With DFT (LDA), we obtain for NbP [P-6m2, No. 187] a V/N of 15.5 A^3/atom. Calculations on Cd4SeTe3 [R3m] with DFT-PBEsol yield a V/N of 32.8 A^3/atom.